Computed values

BaSrAu (space group P2/m); r2SCAN+SOC; atomic volume: 46.4 Å^3/atom
KNaTiF6 (space group P312), +3% equibiaxial strain in (10-10); evGW0@r2SCAN; calculated Eg^dir: 11.12 eV
RuPdSi (space group F-43m); r²SCAN; B0: 210 GPa
ordered InTe0.5Se0.5 (space group Cm); HSE06+D3; calculated Eg^dir: 1.629 eV
Ba6AlGaO10 (space group I-42m); MACE-MPA-0 (machine-learned potential); B0: 65 GPa
MAX-phase Zr2GaC; PBEsol; lowest q = 0 optical phonon frequency ν_opt (minus sign if imaginary): 67.23 cm-1; ρph(300 K) in the ab plane: 18.09 micro-ohm cm; phonon-induced electrical resistivity in the c direction at 300 K: 102.5 micro-ohm cm; electron-phonon coupling constant λ: 0.334; electron MFP at 300 K: 8.087 nm
FrRbSe4 (space group C2/m); AM05+SOC; DOS within ~0.4 eV of EF: 0.436 states/eV per atom
ordered Sn2.5Ge0.5Si2C (space group Cm), +2% equibiaxial strain in (001); HSE06; atomic volume: 22.3 Å^3/atom
Sc6InN7 (space group R-3); r2SCAN+rVV10; electron effective mass m*: 0.38 m₀
Sr3Ag2Mg2P4 (space group P-3m1); PBEsol (remark: without LO-TO splitting); highest optical phonon frequency at Γ: 331 cm-1
BeCuF4 (space group P2_1/c); PBEsol (remark: doubtful: two programs disagree under PBEsol); electron effective mass m*: 6.01 m₀
Ti3In (space group I4/mmm); r²SCAN; electron-phonon resistivity at 300 K: 37.5 micro-ohm cm
MgCd2ZnSe4 (space group Amm2); PBEsol (remark: doubtful); static dielectric constant: 10.0
V3N2 (space group R-3c); r²SCAN; density: 6.182 g/cm^3; average nearest-neighbor distance: 1.963 Å; unit cell dimension a: 4.858 Å; cell length c: 14.26 Å; average V-site bond length (4 nearest neighbors): 2.002 Å
AlInSi2O7 (space group C2); r2SCAN+rVV10; electron effective mass m*: 0.45 m₀
YZnIn5 (space group P4/mmm); PET-OMAD-S (machine-learned potential); elastic stiffness c44: 13.51 GPa; Poisson's ratio (Voigt–Reuss–Hill average): 0.399; longitudinal sound speed in the polycrystalline material: 3.138 km/s; transverse sound velocity vt of the polycrystalline aggregate: 1.287 km/s; Debye characteristic temperature from elastic data: 151.2 K
Cu2Ag2Zn (space group I4/mmm); PET-OMat-S (machine-learned potential) (remark: without LO-TO splitting); highest optical phonon frequency at Γ: 198 cm-1
Ag2O3 (space group Fdd2), -2% biaxial strain in the (100) plane; r²SCAN; strain energy Es: 5.628 meV per atom; mean in-plane normal stress in the tension-positive convention: -3.684 GPa
CaRhN (space group P4/mmm); optB88-vdW; DOS within ~0.2 eV of EF: 0.498 states/eV per atom; ⟨vF⟩: 6.029 10⁵ m/s; arithmetic mean of the Voigt and Reuss shear moduli: 45.95 GPa; isotropic Young's modulus in the Voigt–Reuss–Hill (VRH) scheme: 121.2 GPa; elastic stiffness c11: 101.7 GPa; elastic stiffness c12: 83.82 GPa
Mo3Cu (space group P2/m); AM05; DOS within ~0.2 eV of EF: 0.788 states/eV per atom; ⟨vF⟩: 3.989 10⁵ m/s
1T-ZrTe2; HSEsol; calculated band gap: 0.00 eV
LiZnPO4 (space group I-4), +0.5% strain applied along the [100] axis; r²SCAN; strain energy Es: 0.053 meV per atom; uniaxial tensile stress (negative in compression): 0.292 GPa
CsCl-type RhIn (space group Pm-3m); HSE06; calculated band gap: 0.00 eV
Sc4Se3STe2 (space group C2), -1% biaxial strain in the (010) plane; HSE03+SOC; calculated Eg^dir: 1.670 eV; strain energy Es: 2.108 meV per atom; mean in-plane normal stress in the tension-positive convention: -1.291 GPa
ZrCu3NiGa (space group R3m); HSE06; atomic volume: 13.6 Å^3/atom
Pt2HfGe2 (space group I4/mmm); HSE06; calculated band gap: 0.00 eV
Rh2ZnSi (space group P4/mmm); AM05; DOS within ~0.2 eV of EF: 0.345 states/eV per atom; ⟨vF⟩: 5.426 10⁵ m/s
ordered Sn0.5Ge0.5 (space group Pmma), 6 GPa; SOGGA; calculated band gap: 0.00 eV
ordered Hg0.4Zn0.6Se (space group R3m); r²SCAN; atomic volume: 25.3 Å^3/atom
AuZn2Al6 (space group P-62m); r²SCAN; DOS within ~0.2 eV of EF: 0.248 states/eV per atom
Lu2BiSbO6 (space group R3), -0.5% equibiaxial strain in (0001); r²SCAN (remark: without LO-TO splitting); highest optical phonon frequency at Γ: 700 cm-1
L21 TiRu2Sn; optPBE-vdW (remark: without LO-TO splitting); highest optical phonon frequency at Γ: 217 cm-1